DFT results

[HSE06] wurtzite gallium nitride, La at the Ga position: distance from the La atom to its nearest neighbour, N (charge +1) = 2.24 Å, displacement of the La atom from the lattice site (charge +1) = 0.23 Å, distance from the La atom to its nearest neighbour, N (charge 0) = 2.25 Å, displacement of the La atom from the lattice site (charge 0) = 0.03 Å
[r²SCAN+rVV10] h-BN (P63/mmc), La on B's site (remark: this charge state isn't settled): distance from the La atom to its nearest neighbour, N (charge +2) = 2.35 Å, displacement of the La atom from the lattice site (charge +2) = 1.39 Å, distance from the La atom to its nearest neighbour, N (charge -2) = 2.30 Å, displacement of the La atom from the lattice site (charge -2) = 1.28 Å
[HSE06] tantalum(V) nitride (Ta3N5) (Cmcm), La at the Ta position, on the 8f site with 6 N neighbours at a mean 2.09 Å: distance from the La atom to its nearest neighbour, N (charge +4) = 2.18 Å, displacement of the La atom from the lattice site (charge +4) = 1.76 Å, distance from the La atom to its nearest neighbour, N (charge 0) = 2.33 Å, displacement of the La atom from the lattice site (charge 0) = 0.52 Å, distance from the La atom to its nearest neighbour, N (charge -2) = 2.19 Å, displacement of the La atom from the lattice site (charge -2) = 0.28 Å
[DD-RSH-CAM] InAl7N8 (Cm), La at the In position, an ordered alloy: distance from the La atom to its nearest neighbour, N (charge +2) = 2.21 Å, displacement of the La atom from the lattice site (charge +2) = 0.16 Å, distance from the La atom to its nearest neighbour, N (charge +1) = 2.23 Å, displacement of the La atom from the lattice site (charge +1) = 0.17 Å, distance from the La atom to its nearest neighbour, N (charge 0) = 2.25 Å, displacement of the La atom from the lattice site (charge 0) = 0.04 Å